{"compound": "GeSiO₄(010) slab", "space_group": "Cmmm, No. 65", "system": "12.3 Å film", "method": "HSE06@PBE", "conduction band minimum below the vacuum level [eV]": 4.93}
{"compound": "SnPbO₂", "space_group": "P4/nmm, No. 129", "system": "neutral tin vacancy defect, 32-atom cell", "method": "DFT (PBE)", "calculated width of the largest electronic gap close to EF [eV]": 0.767, "calculated ε(lowest unoccupied) − ε(highest occupied) [eV]": 0.000}
{"compound": "Na2ReI3Br3", "system": "sheet", "method": "DFT (r2SCAN)", "remark": "doubtful: it includes the strain energy of another functional's geometry", "E_f [eV/atom]": -1.00}
{"compound": "LiBiCl₄", "space_group": "C2/m, No. 12", "system": "2D form, 1 layer", "method": "hybrid DFT (HSE06)", "calculated min. direct gap [eV]": 4.121}